Simulation summary

Formula	Symmetry	Case	Method	Remark	Result
nonstoichiometric wurtzite-type ZnO in which 2.08% of the oxygen positions are left empty and uncompensated	-	Zn48O47 supercell, cell shape and volume relaxed to zero stress	r2SCAN meta-GGA	not checked against measurements	piezoelectrically stiffened longitudinal sound velocity along the c axis 6.33 km/s
(Mg, La) co-substituted perovskite SrTiO3 (1 Mg on Ti sites and 2 La on Sr sites per 4 formula units)	-	lowest-energy config. found, stress = 0, SG P1, pseudocubic a ≤ b ≤ c	DFT (PBEsol)	not checked against measurements; the cell is polar, so this may be a frozen ferroelectric's response; omits the quantum motion that keeps real SrTiO3 non-polar; includes local shifts around the defects	ionic polarization calculated from formal charges 11.5 μC/cm2
H2O adsorbed on Si-terminated TaSi2(10-12)	-	-	detailed balance with unit sticking on rev-vdW-DF2	this method missed its lab check on binding energies	log10 k_des(200 °C) in s⁻¹ 11.2; log10 k_des(300 °C) in s⁻¹ 11.8; log10 k_des(400 °C) in s⁻¹ 12.2
an isolated pair of neutral Ni and Zr atoms	-	lowest electronic state found, spin-unrestricted	scalar-relativistic r2SCAN	-	expectation value of the S² operator with the atoms 0.25 Å apart 0.00; expectation value of the S² operator with the atoms 0.3 Å apart 0.00; expectation value of the S² operator with the atoms 0.35 Å apart 0.00; expectation value of the S² operator with the atoms 0.4 Å apart 0.00; expectation value of the S² operator with the atoms 0.45 Å apart 0.00; expectation value of the S² operator with the atoms 0.5 Å apart 0.00
hexagonal Si3N4	P6_3/m	β-Si3N4 structure, under hydrostatic tensile stress	RPBE	-	stress under hydrostatic tension at 12% mean linear strain 37.7 GPa; stress under hydrostatic tension at 12.5% mean linear strain 37.8 GPa; stress under hydrostatic tension at 12.8% mean linear strain 37.6 GPa
Cu at the (10-12)[1-210] symmetric tilt boundary in hexagonal close-packed Ru	-	substitutional at Ru site, 2.92 solute atoms/nm²	PBEsol + Landauer transport	the same calculation in r2SCAN missed its lab check on pure metals' clean boundaries; may not be converged	excess specific resistance relative to the clean boundary -0.003 fΩ m²; resistance–area product (RA) 0.541 fΩ m²; average electron reflection coefficient 48.3 %; ballistic Landauer conductance per unit area 0.8938 ×10¹⁵ S/m²
gaseous Mo(PhEt)(CO)2	-	name: dicarbonyl(ethylbenzene)molybdenum	ωB97M-V//ωB97X-D3(BJ)	-	cation relaxation energy (E_relaxed − E_neutral geometry) -0.32 eV; energy of the optimised anion relative to the vertically formed anion -0.14 eV
monoclinic InGaZnO4	P2/m	Ir on the Ga site, row-ordered Ga/Zn, charge state +3, S = 1/2, approximate Cs symmetry	DD-PBE0 on HSE06 geometries	-	integrated spin density summed over all Ga sites 0.00 electrons; integrated spin density summed over all In sites 0.00 electrons; integrated spin density summed over all Ir sites 0.51 electrons; integrated spin density summed over all O sites 0.48 electrons; integrated spin density summed over all Zn sites 0.01 electrons
ZrIrSi	Pnma	r2SCAN structure, axes b < a < c	HSE06 + Boltzmann transport with a constant mean free path	not checked against measurements	transverse orbital magnetoresistance Δρ/ρ at Bλ = 100 T nm (averaged over three axes) 1.1 %; transverse orbital magnetoresistance Δρ/ρ at Bλ = 1000 T nm (averaged over three axes) 32 %; longitudinal Lorentz-force magnetoresistance Δρ/ρ0 (three-axis mean, B × mean free path = 100 T nm) 0.75 %; longitudinal Lorentz-force magnetoresistance Δρ/ρ0 (three-axis mean, B × mean free path = 1000 T nm) 18 %
ZnMe2 adsorbed on Si(100)-(2×1), with one Cl on each dimer atom	-	molecular adsorbate, areal density 0.85 nm⁻²	HSE06-D3//r2SCAN+rVV10	not checked against measurements; at best metastable, as a reacted form is lower in r2SCAN+rVV10	adsorption energy (negative if bound) -0.32 eV
clean (111) surface of platinum	-	reaction SiMe2(NMe2)2 → SiMe2(NMe2)* + NMe2* (SiMe2(NMe2)2 = bis(dimethylamino)dimethylsilane), in-plane cell area 1.07 nm²	RPBE//r2SCAN+rVV10	r2SCAN+rVV10 missed its lab check on barriers; its electronic state is in doubt	activation barrier relative to the adsorbed state 1.07 eV; transition-state energy relative to the separated reactants 1.97 eV
α-cristobalite SiO2(101) with 4.9 F atoms per nm²	-	ligand transfer F* + BCl3 → Cl* + BFCl2, which hands Cl to a top Si atom (originally bonded to 3 O and 1 F), 1.63 nm² slab cell	r2SCAN+rVV10	-	zero-point energy correction to the activation barrier, relative to the adsorbed state -0.01 eV; zero-point energy correction to the transition-state energy, relative to the separated reactants 0.00 eV; ΔZPE_ads (before reaction) 0.01 eV; ZPE(separated products) − ZPE(separated reactants) 0.00 eV